Within HSE06, a Te–Ga defect pair (Te_Si–Ga_Si) in elemental silicon (charge 0, spin 1/2, about C3v symmetry, nucleus: Si with 4 Si at 2.35 to 2.36 Å, 3.65 Å from the atom with the most spin, mean of 6 alike) (remark: the cell is far too small for this state; sensitive to the k-mesh) is found to have a site spin magnetisation (Voronoi-cell integration) of 0.011 electrons, a s contribution to the site's PAW-sphere spin magnetisation of 0.001 electrons and a d contribution to the site's PAW-sphere spin magnetisation of 0.001 electrons. the bond-breaking step CH3CH(CH3)OH* → CH3CH(CH2)OH* + H* on fluorine-precovered rhodium (111), 9.9 F nm⁻² (slab area 1.01 × 10⁻¹⁴ cm² per cell) was studied in harmonic transition-state theory on optB88-vdW//rev-vdW-DF2 (remark: the same calculation in rev-vdW-DF2 missed its lab check on clean surfaces' barriers; any barrier to entering the layer is left out; may be too fast, as any rise to the separated fragments isn't counted), where its log10 of the reactive sticking probability at 300 °C, assuming no blocking by the layer equals 0.0. an H interstitial near the Si3N4/GaN(1-100) interface (5.8 Å into the GaN from interface 2, bonded to 1 Ga + 1 N at charge +1, bonded to 3 Ga at charge -1) was studied in HSE06 (remark: one site in one model; the H stays a proton, with its electrons on the stack's own atoms; this method missed its lab check), where its U_eff (q = 0) equals -1.45 eV. S on O's site next to Sr on Hf's site in monoclinic HfO2 (P21/c) (charge +2, at a 3-fold site of O, C1 symmetry, atom: the defect's S, with 2 O, 4 Hf and 1 Sr as neighbours) was studied in r2SCAN, where its largest eigenvalue of the on-site force-constant matrix (all other atoms held fixed) equals 35.7 eV/Å², its second-largest eigenvalue of the single-atom Hessian (all other atoms frozen) equals 24.8 eV/Å² and its on-site IFC (softest axis, other atoms fixed) equals 19.3 eV/Å². Within RPBE ΔSCF on r2SCAN+rVV10 geometries, a surface Al atom (bonded to 6 Al, and to 2 O of the adsorbate; 0.2 Å above the adsorbate-free surface's top heavy atom) beside reacted RuO4 (split into O3Ru (on Al) and O (on Al)) on clean Al(111) (adsorbed at a surface density of 0.91 × 10¹⁴ per cm²) (remark: its lab check passed, but had no case like this; other products may be lower) is found to have an Al 2p3/2 core-level binding energy relative to EF (calibrated against one experimental peak) of 73.49 eV and an Al 2p3/2 BE shift from the substrate signal of 0.85 eV. Within r2SCAN+rVV10, the reaction H2O(g) → O(surface) + H2(g) on O-covered Ag(100) at a coverage of 9.0 O atoms/nm², starting from the clean surface (periodic surface cell, 1.33 nm² in area) (remark: this method missed its lab check; a rebuilt layer, which a real surface needn't reach) is found to have an average ΔE of reaction over the coverage range from zero to the present coverage of 1.78 eV. The reaction SbH3(g) → SbH2* + H* (dissociative adsorption; SbH2 goes to the Ga atom and H to the Sb atom) at two bonded surface atoms (bare Ga and bare Sb) on clean (110)-oriented GaSb surface (slab model with a 1.58 nm² lateral cell) was studied in HSE06-D3(BJ)//r2SCAN+rVV10 (remark: r2SCAN+rVV10 missed its lab check on barriers), where its activation barrier from the adsorbed state equals 0.90 eV, its ΔETS with reactants at infinite separation as reference equals 0.02 eV and its reverse barrier equals 0.64 eV. an interstitial Mn solute atom in organically modified silicate glass (SiCOH) with two methyl groups to every three Si (mean of per-cell minimum-energy sites) was studied in r2SCAN+rVV10 on r2SCAN geometries (remark: not checked against measurements; the glass is a bond-switching model), where its charge-state transition level (+2/+1) referenced to the VBM equals 2.85 eV and its charge-state transition level (+1/0) referenced to the VBM equals 3.11 eV. Within HSE06 on r2SCAN geometries, a Ga atom (bonded to 4 O; 3.78 Å from the defect) at an O vacancy (charge 0; the missing O was bonded to 1 In and 2 Ga; nearest metals Ga at 1.5 Å, In at 1.8 Å, Ga at 2.3 Å, Ga at 3.2 Å and Ga at 3.4 Å) in indium gallium oxide (amorphous, 1 In per 5 Ga) (remark: such values missed their lab check; a learned potential made the glass) is found to have a C_Q (e²qQ/h) of ⁷¹Ga of -22.0 MHz. A Ti atom (in Cl2Ti; bonded to 2 Cl, and to 4 O of the surface) of the adsorbed product of the step TiCl3* → TiCl2* + Cl* (earlier: TiCl4 dissociates at its bond to Cl) on clean (10-10) surface of wurtzite ZnO (adsorbed at a surface density of 0.75 × 10¹⁴ per cm²) was studied in PBEsol ΔSCF on r2SCAN+rVV10 geometries (remark: not checked against measurements; the product may have lower forms; less sure, as electrons probably drifted into a level that the hole pulls down; less sure for a transition metal in a compound), where its Ti 2p3/2 BE shift from Ti with 4 bonded Cl neighbors in TiCl4 vapor equals -2.32 eV. Within RPBE, a single gallium atom on the (0001) face of titanium (remark: the same calculation in r2SCAN+rVV10 missed its lab check on metal adatoms) is found to have an adatom adsorption energy, E_ads = E(slab+atom) − E(slab) − E(atom) of -2.895 eV. An O atom (bonded to 2 In and 2 Ga; 3.87 Å from the defect) at an O vacancy with one H 2.0 Å away (charge -1; as H on metal; the missing O was bonded to 3 In and 1 Ga; the metals nearest to the vacant site are Ga at 1.8 Å, In at 1.8 Å, In at 2.2 Å, In at 2.4 Å and Ga at 3.8 Å) in amorphous multicomponent oxide with In, Ga and Zn cations in a mole ratio of 3:2:1 was studied in LAK on r2SCAN geometries (remark: such values missed their lab check; a learned potential made the glass; it may ionize in a larger cell; metals trap two of the electrons, and in HSE06 such forms are almost never as stable as charge +1), where its ¹⁷O C_Q equals 2.43 MHz.